{"formula": "clean TiN(100) surface", "case": "reaction WCl5 → WCl4* + Cl*, 1.16 nm² periodic slab, gas held at 10 Pa", "xc": "transition-state theory on rev-vdW-DF2//r²SCAN+rVV10", "remark": "this method missed its lab check on sticking probabilities; its electronic state is in doubt; the product can fall back, so it assumes a further step that takes 1 s", "common logarithm of the net per-site reaction rate in s⁻¹ at 150 °C, competition from other reactions ignored": 1.2, "common logarithm of the net per-site reaction rate in s⁻¹ at 250 °C, competition from other reactions ignored": 1.1, "common logarithm of the net per-site reaction rate in s⁻¹ at 350 °C, competition from other reactions ignored": 1.0, "common logarithm of the net per-site reaction rate in s⁻¹ at 450 °C, competition from other reactions ignored": 0.9}
{"formula": "β-Si3N4(0001) with 6.0 OH and 6.0 NH per nm²", "case": "reaction O-[C3H9Si]* + MoO2Cl2 → O-MoOCl2(O[C3H9Si])* at a full inhibitor layer of (dimethylamino)trimethylsilane (bound by SiMe3(NMe2) + H* → SiC3H9* + C2H7N; 2.0 per nm²), 1.50 nm² cell, gas at 10 Pa", "xc": "transition-state theory on optB88-vdW//r²SCAN+rVV10", "remark": "not checked against measurements; the slab has a lower form; with estimated vibrations", "common logarithm of the net per-site reaction rate in s⁻¹ at 250 °C, competition from other reactions ignored": -18.5, "common logarithm of the net per-site reaction rate in s⁻¹ at 400 °C, competition from other reactions ignored": -14.4, "common logarithm of the net per-site reaction rate in s⁻¹ at 550 °C, competition from other reactions ignored": -12.1}
{"formula": "amorphous HfO2 with 6.7 OH per nm²", "case": "reaction Hf(NMe2)4 → HfC8H24N4(H)* (in which the surface's O-H bond parts, with what it took from the surface in brackets; Hf(NMe2)4 = tetrakis(dimethylamido)hafnium) at a full inhibitor layer of ethanol (bound by EtOH + OH* → C2H5O* + H2O; 5.9 per nm²), 1.19 nm² cell, gas at 10 Pa", "xc": "transition-state theory on rev-vdW-DF2//r²SCAN+rVV10", "remark": "not checked against measurements; a product has no bond to the surface, and might desorb; one patch of a glass that a learned potential made; the product can fall back, so it assumes a further step that takes 1 s; with estimated vibrations", "common logarithm of the net per-site reaction rate in s⁻¹ at 150 °C, competition from other reactions ignored": -36.6, "common logarithm of the net per-site reaction rate in s⁻¹ at 250 °C, competition from other reactions ignored": -33.6, "common logarithm of the net per-site reaction rate in s⁻¹ at 350 °C, competition from other reactions ignored": -31.5}
{"formula": "non-crystalline SiO2 with 4.1 surface OH groups per square nanometer", "case": "reaction O-[C3H9Si]* + Mo(NtBu)2(NMe2)2 → O-Mo(NtBu)2(NMe2)* + [C3H9Si]NMe2 (Mo(NtBu)2(NMe2)2 = bis(tert-butylimido)bis(dimethylamido)molybdenum) at a full inhibitor layer of (dimethylamino)trimethylsilane (bound by SiMe3(NMe2) + H* → SiC3H9* + C2H7N; 2.8 per nm²), less one molecule per cell,, 1.45 nm² periodic slab, gas held at 10 Pa", "xc": "transition-state theory on ωB97M-V//r²SCAN+rVV10", "remark": "not checked against measurements; an unconfirmed saddle; one patch of a glass that a learned potential made; the slab has a lower form; with estimated vibrations", "common logarithm of the net per-site reaction rate in s⁻¹ at 150 °C, competition from other reactions ignored": -20.0, "common logarithm of the net per-site reaction rate in s⁻¹ at 250 °C, competition from other reactions ignored": -17.1, "common logarithm of the net per-site reaction rate in s⁻¹ at 350 °C, competition from other reactions ignored": -15.1}
{"formula": "bare Ru(0001)", "case": "reaction C4H9S* + H2O → BuSH + OH* at a full inhibitor layer of butanethiol (bound by BuSH → C4H9S* + ½ H2; 5.7 per nm²), 1.57 nm² cell, gas at 10 Pa", "xc": "transition-state theory on rev-vdW-DF2//r²SCAN+rVV10", "remark": "r2SCAN+rVV10 missed its lab check on layers' densities and losses; a higher saddle may lie on the way; the loss may only thin the layer", "common logarithm of the net per-site reaction rate in s⁻¹ at 150 °C, competition from other reactions ignored": -16.6, "common logarithm of the net per-site reaction rate in s⁻¹ at 250 °C, competition from other reactions ignored": -12.1, "common logarithm of the net per-site reaction rate in s⁻¹ at 350 °C, competition from other reactions ignored": -9.1, "common logarithm of the net per-site reaction rate in s⁻¹ at 450 °C, competition from other reactions ignored": -7.0}
{"formula": "amorphous Al2O3 with 7.2 OH per nm²", "case": "reaction O-H* + Ru(EtCp)2 → O-Ru(EtCp)* + EtCpH (Ru(EtCp)2 = bis(ethylcyclopentadienyl)ruthenium) at a full inhibitor layer of (dimethylamino)trimethylsilane (bound by SiMe3(NMe2) + H* → SiC3H9* + C2H7N; 2.7 per nm²), 1.11 nm² cell, gas at 10 Pa", "xc": "transition-state theory on ωB97M-V//r²SCAN+rVV10", "remark": "not checked against measurements; a higher saddle may lie on the way; from a constrained structure, not a true saddle; one patch of a glass that a learned potential made; the slab has a lower form; with estimated vibrations", "common logarithm of the net per-site reaction rate in s⁻¹ at 150 °C, competition from other reactions ignored": -35.1, "common logarithm of the net per-site reaction rate in s⁻¹ at 250 °C, competition from other reactions ignored": -28.9, "common logarithm of the net per-site reaction rate in s⁻¹ at 350 °C, competition from other reactions ignored": -24.6}
{"formula": "bare W(110) surface", "case": "reaction Hf(NEtMe)4 → C12H31HfN4* + H* (by C-H scission; Hf(NEtMe)4 = tetrakis(ethylmethylamido)hafnium) at a full inhibitor layer of butylphosphonic acid (bound by BuPO3H2 → PC4H10O3* + ½ H2; 5.4 per nm²), 1.48 nm² periodic slab, gas held at 10 Pa", "xc": "transition-state theory on optB88-vdW//r²SCAN+rVV10", "remark": "not checked against measurements; from a constrained structure, not a true saddle; the final products' energy is unknown; with estimated vibrations", "common logarithm of the net per-site reaction rate in s⁻¹ at 150 °C, competition from other reactions ignored": -91.9, "common logarithm of the net per-site reaction rate in s⁻¹ at 250 °C, competition from other reactions ignored": -75.8, "common logarithm of the net per-site reaction rate in s⁻¹ at 350 °C, competition from other reactions ignored": -64.7}
{"formula": "bare Mo(110) surface", "case": "reaction Mo(NMe2)4 → C8H23MoN4* + H* (by C-H scission; Mo(NMe2)4 = tetrakis(dimethylamido)molybdenum) at a full inhibitor layer of bis(dimethylamino)dimethylsilane (bound by SiMe2(NMe2)2 → SiC6H17N2* + ½ H2; 2.0 per nm²), 1.54 nm² periodic slab, gas held at 10 Pa", "xc": "transition-state theory on rev-vdW-DF2//r²SCAN+rVV10", "remark": "not checked against measurements; a product has no bond to the surface, and might desorb; assumes that the H is carried off; its electronic state is in doubt; the inhibitors move aside, over an unknown barrier; with estimated vibrations", "common logarithm of the net per-site reaction rate in s⁻¹ at 150 °C, competition from other reactions ignored": -19.2, "common logarithm of the net per-site reaction rate in s⁻¹ at 250 °C, competition from other reactions ignored": -16.6, "common logarithm of the net per-site reaction rate in s⁻¹ at 350 °C, competition from other reactions ignored": -14.8}